Calculated properties

clean Ru(0001) surface versus an a-HfO2 surface with 6.7 OH groups per nm², initial uptake of MoO2Cl2 after the inhibitor butylphosphonic acid (100 Pa; a full layer wherever it stays), precursor partial pressure 10 Pa by transition-state theory on r²SCAN+rVV10 (no better than guessing on published processes) (remark: this method missed its lab check on sticking probabilities; first steps on ideal surfaces, not a film's selectivity; one patch of a glass that a learned potential made; the limits are for a further step that takes 1 s or no time; this approach missed its lab check on selectivity; uptake on HfO2 is rough) -> minimum log10 ratio of the uptake rate on Ru(0001) to that on HfO2 at 250 °C -8.5, orders of magnitude by which uptake on Ru(0001) is faster than on HfO2 at 250 °C, upper limit 2.9